| Compound | Symmetry | Method | Result |
|---|---|---|---|
| ordered Ba3Si0.5Ge0.5O | P4/mmm | SevenNet-l3i5 (machine-learned potential) | mean atomic volume 32.4 Å³ per atom |
| CuPt6Zr | P4/mmm | HSE06 | theoretical electronic band gap 0.00 eV |
| C18H22As2O4 | P-1 | r2SCAN+D3(BJ) | formation energy -0.22 eV atom⁻¹ |
| Cl6InPbSc | P312 | r2SCAN | Debye temperature from elastic wave velocities 123.5 K |